Simulation summary

LDA (VWN) run on Ru₃PtGa₄ (R3̄m) finished: D(E) averaged from about 0.4 eV below to about 0.4 eV above E_F = 0.425 states/eV per atom
HSE06 run on Co₂AlSi₂ (P3̄m1), Mg-for-Si substitution (MgSi), 16.7% Mg doping finished: D(E) averaged from about 0.4 eV below to about 0.4 eV above E_F = 0.359 states/eV per atom
r2SCAN run on Mg2Rh5ZnB2 (P4/mbm), Cd substituting for Mg, 1 in 8 finished: D(E) averaged from about 0.4 eV below to about 0.4 eV above E_F = 0.316 states/eV per atom
OFR2 run on SnGe₄C (Cm), In-for-Ge substitution (InGe) (next to 1 C), 12.5% In doping finished: D(E) averaged from about 0.4 eV below to about 0.4 eV above E_F = 0.179 states/eV per atom
r2SCAN run on ordered Zr₀.₅Ti₀.₅As (R3m), neutral antisite As on the Zr sublattice (AsZr), 28-atom host supercell finished: D(E) averaged from about 0.4 eV below to about 0.4 eV above E_F = 0.362 states/eV per atom
HSE06 run on Pd₆Sn₂Te (P6̄2m), Fe-for-Pd substitution (FePd) (13-fold site), 1 out of 18 finished: D(E) averaged from about 0.4 eV below to about 0.4 eV above E_F = 0.310 states/eV per atom, spin polarisation near the Fermi level = -0.63 %, total spin moment per cell = 2.521 μ_B, maximum site-projected spin moment = 3.144 μ_B
HSE06 run on In₇As₃Sb₄ (C2/m), Si-for-In substitution (SiIn) (next to 1 As and 5 Sb), 1 out of 21 (remark: doubtful: the cells may differ in a second way, such as a distortion that only some of them made, so their differences needn't come from the stated change) finished: D(E) averaged from about 0.4 eV below to about 0.4 eV above E_F = 0.383 states/eV per atom
PBEsol run on Pd₂Te₃ (R3̄m) finished: D(E) averaged from about 0.4 eV below to about 0.4 eV above E_F = 0.537 states/eV per atom
PBEsol run on C15 TiCo₂, Cr-for-Co substitution (CrCo), 25% Cr doping finished: D(E) averaged from about 0.4 eV below to about 0.4 eV above E_F = 1.201 states/eV per atom
WC run on Zr₆RuBi₂ (P31m) finished: D(E) averaged from about 0.4 eV below to about 0.4 eV above E_F = 0.944 states/eV per atom
HISS run on ZrNbCu2Si4 (P4mm), neutral Cu vacancy, 32-atom cell finished: D(E) averaged from about 0.4 eV below to about 0.4 eV above E_F = 0.175 states/eV per atom
rev-vdW-DF2 run on Pt₂Bi₃Te (P3̄), Pd-for-Pt substitution (PdPt) (next to 6 Bi), 1 out of 12 (remark: doubtful) finished: D(E) averaged from about 0.4 eV below to about 0.4 eV above E_F = 0.455 states/eV per atom